Simulation summary

LAK on r²SCAN geometries run on amorphous multicomponent oxide with In, Ga and Zn cations in a mole ratio of 2:1:2, O atom (bonded to 1 In and 2 Ga; 3.81 Å from the defect) at an O vacancy (charge +2; the missing O was bonded to 2 In and 1 Ga; nearest metals Ga at 2.0 Å, In at 2.4 Å, In at 2.4 Å, Zn at 3.1 Å and Ga at 3.3 Å) (remark: such values missed their lab check; a learned potential made the glass) finished: ¹⁷O QCC (C_Q) = 5.30 MHz
r²SCAN run on amorphous In-Zn-O with In:Zn = 5:1, O atom (bonded to 2 In and 2 Zn; 3.38 Å from the defect) at interstitial H (charge -1; as a hydroxyl; nearest metals Zn at 2.5 Å, Zn at 2.7 Å, In at 2.8 Å, In at 2.8 Å and In at 2.9 Å) (remark: such values missed their lab check; a learned potential made the glass; it may ionize in a larger cell; metals trap two of the electrons, and in HSE06 such forms are almost never as stable as charge +1) finished: ¹⁷O QCC (C_Q) = -2.92 MHz, asymmetry parameter of the nuclear quadrupole interaction = 0.71
HSE06 on r²SCAN geometries run on amorphous In-Ga-Zn oxide (In:Ga:Zn = 1:4:1), O atom (of a hydroxyl; neighbours Ga at 1.89 Å (which has 3 O), In at 2.22 Å (6 O); H at 0.983 Å; 0.98 Å from the defect) at an O vacancy holding two H (charge +2; as one H on metal and a hydroxyl; the missing O was bonded to 3 Ga; nearest metals Ga at 1.5 Å, Zn at 2.9 Å, Ga at 3.0 Å, Ga at 3.0 Å and Ga at 3.0 Å) (remark: such values missed their lab check; a learned potential made the glass; includes a lasting rearrangement of the glass; the sign means little, as η is near 1) finished: ¹⁷O QCC (C_Q) = 4.97 MHz, asymmetry parameter of the nuclear quadrupole interaction = 0.79
r²SCAN with semicore states run on amorphous In-Ga-O with In:Ga = 2:1, O atom (bonded to 3 In and 1 Ga at 2.03 to 2.18 Å), no defects, quench #5 (remark: such values missed their lab check; a learned potential made the glass) finished: ¹⁷O QCC (C_Q) = -2.00 MHz
LAK on r²SCAN geometries run on amorphous In-Zn-O with In:Zn = 1:3, O atom (bonded to 2 In and 2 Zn; 3.89 Å from the defect) at an O vacancy holding two H (charge +2; as one H on metal and a hydroxyl; the missing O was bonded to 4 Zn; nearest metals Zn at 1.9 Å, Zn at 1.9 Å, Zn at 2.1 Å, Zn at 3.2 Å and Zn at 3.4 Å) (remark: such values missed their lab check; a learned potential made the glass) finished: ¹⁷O QCC (C_Q) = 3.94 MHz
LAK on r²SCAN geometries run on amorphous In-Ga-O with In:Ga = 1:1, O atom (bonded to 3 In and 1 Ga; 3.95 Å from the defect) at an O vacancy holding one H (charge +1; as H on metal; the missing O was bonded to 2 In and 2 Ga; nearest metals Ga at 2.1 Å, In at 2.2 Å, Ga at 2.4 Å, In at 2.9 Å and In at 3.4 Å) (remark: such values missed their lab check; a learned potential made the glass; the structure isn't a minimum in HSE06) finished: ¹⁷O QCC (C_Q) = -2.18 MHz
r²SCAN with semicore states run on amorphous multicomponent oxide with In, Ga and Zn cations in a mole ratio of 1:3:6, O atom (bonded to 1 Ga and 3 Zn at 1.87 to 2.24 Å), no defects, quench #7 (remark: such values missed their lab check; a learned potential made the glass; the sign means little, as η is near 1) finished: ¹⁷O QCC (C_Q) = 3.08 MHz
r²SCAN with semicore states run on amorphous Ga-Zn-O with Ga:Zn = 1:2, O atom (bonded to 1 Ga and 3 Zn at 1.97 to 2.00 Å), no defects, quench #6 (remark: such values missed their lab check; a learned potential made the glass) finished: ¹⁷O QCC (C_Q) = -1.95 MHz